- Sc₃GeTe₂ (C2/c, monoclinic): r2SCAN elastic stiffness C46 15.3 GPa
- Cu₂AgAu₂Zn₂ (C2/m, monoclinic): r2SCAN elastic stiffness C44 62.6 GPa, elastic stiffness C55 36.5 GPa, elastic stiffness C66 48.3 GPa, elastic stiffness C15 -8.5 GPa, elastic stiffness C25 -1.0 GPa, elastic stiffness C35 10.7 GPa
- Ba2CoTiO6 (C2/m): r2SCAN+U elastic stiffness C11 231 GPa, elastic stiffness C12 79.9 GPa, elastic stiffness C13 70.0 GPa, elastic stiffness C22 205 GPa, elastic stiffness C23 58.6 GPa, elastic stiffness C33 256 GPa
- SrCaAg (C2/m, monoclinic): r2SCAN elastic stiffness C44 16.3 GPa, elastic stiffness C55 13.9 GPa, elastic stiffness C66 14.5 GPa, elastic stiffness C15 0.4 GPa, elastic stiffness C25 1.2 GPa, elastic stiffness C35 5.4 GPa
- LaBiZnFeO₆ (Pc, monoclinic): r2SCAN+U elastic stiffness C11 214 GPa, elastic stiffness C12 100 GPa, elastic stiffness C13 104 GPa, elastic stiffness C22 145 GPa, elastic stiffness C23 120 GPa, elastic stiffness C33 205 GPa
- hcp cesium: r2SCAN elastic stiffness C11 2.4 GPa, elastic stiffness C12 2.0 GPa, elastic stiffness C13 1.0 GPa, elastic stiffness C33 3.4 GPa, elastic stiffness C44 0.5 GPa
- YRhO₃ (Pnma, orthorhombic): r2SCAN elastic stiffness C44 43.5 GPa, elastic stiffness C55 130 GPa, elastic stiffness C66 84.6 GPa
- BaC2 (C2/c): r2SCAN elastic stiffness C46 6.5 GPa
- SmCoSb2 (P4/nmm): r2SCAN elastic stiffness C11 143 GPa, elastic stiffness C12 54.1 GPa, elastic stiffness C13 44.6 GPa, elastic stiffness C33 117 GPa, elastic stiffness C44 39.8 GPa, elastic stiffness C66 48.3 GPa
- Y₄SiSeS₂ (P2/m, monoclinic): r2SCAN elastic stiffness C11 151 GPa, elastic stiffness C12 43.0 GPa, elastic stiffness C13 55.5 GPa, elastic stiffness C22 151 GPa, elastic stiffness C23 57.3 GPa, elastic stiffness C33 134 GPa
- C₆H₁₄N₄S₂ (P1̄, triclinic): r2SCAN+rVV10 elastic stiffness C24 1.9 GPa, elastic stiffness C25 -1.9 GPa, elastic stiffness C26 2.3 GPa, elastic stiffness C34 5.0 GPa, elastic stiffness C35 -1.9 GPa, elastic stiffness C36 -1.9 GPa
- C₁₈H₁₅AgN₄O₄ (P1̄, triclinic): r2SCAN+rVV10 elastic stiffness C44 3.1 GPa, elastic stiffness C55 15.8 GPa, elastic stiffness C66 8.3 GPa, elastic stiffness C14 -1.0 GPa, elastic stiffness C15 15.8 GPa, elastic stiffness C16 -9.3 GPa